Simulation summary

1. TiVB4 (P6/mmm): r²SCAN V quadrupolar coupling magnitude 0.747 MHz, highest nuclear quadrupole resonance frequency of vanadium 0.160 MHz, electric field gradient (EFG) V_zz at boron nuclei 0.29 ×10²¹ V/m², EFG asymmetry parameter η at the B site 0.00, B quadrupolar coupling magnitude 0.283 MHz, highest nuclear quadrupole resonance frequency of boron 0.141 MHz
2. CuAu7Ga2Sb2 (I4/mmm): r²SCAN Ga quadrupolar coupling magnitude 47.1 MHz, highest nuclear quadrupole resonance frequency of gallium 23.6 MHz, electric field gradient (EFG) V_zz at antimony nuclei -5.47 ×10²¹ V/m², EFG asymmetry parameter η at the Sb site 0.02, Sb quadrupolar coupling magnitude 71.8 MHz, highest nuclear quadrupole resonance frequency of antimony 21.5 MHz
3. YRhGe (Pnma): r²SCAN Ge quadrupolar coupling magnitude 17.4 MHz, highest nuclear quadrupole resonance frequency of germanium 2.84 MHz
4. BaSrPd (C2/m): r²SCAN+rVV10 Sr quadrupolar coupling magnitude 2.05 MHz, highest nuclear quadrupole resonance frequency of strontium 0.337 MHz, electric field gradient (EFG) V_zz at palladium nuclei -0.62 ×10²¹ V/m², EFG asymmetry parameter η at the Pd site 0.34, Pd quadrupolar coupling magnitude 9.87 MHz, highest nuclear quadrupole resonance frequency of palladium 2.89 MHz